Simulation summary

O6 Rh1 Sr2 Zr1 (P-1) | r²SCAN (remark: has imaginary modes; may be too low, without LO-TO splitting) | ω_max: 804 1/cm
F1 O1 Sm1 (Pnma) | r²SCAN | single-axis rms displacement u_rms (Sm, 0 K): 0.031 angstrom | single-axis rms displacement u_rms (O, 0 K): 0.053 angstrom | single-axis rms displacement u_rms (F, 0 K): 0.067 angstrom
Al1 F9 In2 (P321) | HSE | high-frequency dielectric constant: 1.93 | optical refractive index: 1.39 | birefringence magnitude: 0.004 | sub-gap reflectivity R: 0.026 | electronic dipole polarizability: 10.4 Å³ per formula unit
Lu5 O12 Y3 (I2_12_12_1), 600 K | r²SCAN | cutoff frequency for 50% of the phonon heat transport in 100 nm grains: 61 1/cm | cutoff frequency for 90% of the phonon heat transport in 100 nm grains: 117 1/cm
Ca1 O6 Te1 Zn2 (R3) | r²SCAN | average on-site force constant of Ca: 158 N/m | average on-site force constant of Zn: 142 N/m | average on-site force constant of Te: 725 N/m | average on-site force constant of O: 219 N/m
Mg2SeS (P3m1) | r²SCAN | αa (300 K): 6.8 10⁻⁶/K | thermal expansion coefficient along the b axis at 300 K: 6.8 10⁻⁶/K | c-axis CTE at 300 K: 3.4 10⁻⁶/K
P2 S6 Th1 (P4_2/m), 300 K | r2SCAN+rVV10 | cutoff frequency for 50% of the phonon heat transport in 100 nm grains: 34 1/cm | cutoff frequency for 90% of the phonon heat transport in 100 nm grains: 173 1/cm
F1 O3 Ta1 Zn1 (P-1), 300 K | r²SCAN | median vg (heat carriers, highest-κ direction): 2.0 km s⁻¹ | τ_median of heat carriers along the axis of largest κ: 5.8 ps
As2 Cu9 S12 Sb1 (I-42m) | r2SCAN + spin-orbit coupling (remark: The undoped crystal's own electrons and holes change the coefficient by 10 μV/K or more up to 10²⁰ per cm³ at 300 K, up to 10²⁰ at 600 K and up to 10²¹ at 900 K, and the second set's often at heavier doping and lower temperature too. Those values hang on the overlap, and on giving electrons and holes the same relaxation time. r2SCAN can close a real gap. HSE06 gives these bands a gap of 0.62 eV) | intrinsic Seebeck coefficient at 300 K: 35 uV/K | intrinsic Seebeck coefficient at 600 K: 32 uV/K | intrinsic Seebeck coefficient at 900 K: 31 uV/K
Al4 S7 Sr1 (Pmn2_1), 300 K | r²SCAN | lattice thermal conductivity (kL): 1.1 W m⁻¹ K⁻¹ | κL (isotopically pure): 1.1 W m⁻¹ K⁻¹ | κ_lat (grain size 100 nm): 0.95 W m⁻¹ K⁻¹ | phonon thermal diffusivity Dph: 0.69 mm²/s | CV: 1.52 MJ/(m³ K) | heat-capacity-weighted anharmonic linewidth (% of frequency): 3.1
B6 Ba3 H2 O13 (Pc) | r²SCAN | mean vibrational wavenumber of the Ba sublattice: 99 1/cm | mean vibrational wavenumber of the H sublattice: 1726 1/cm | mean vibrational wavenumber of the B sublattice: 869 1/cm | mean vibrational wavenumber of the O sublattice: 532 1/cm
As3 Ge2 Si1 (C2/m), 300 K | r2SCAN+rVV10 | median group velocity vg of the heat carriers in the most thermally resistive direction: 0.81 km s⁻¹ | median lifetime of heat-carrying phonons along the direction of lowest thermal conductivity: 71 ps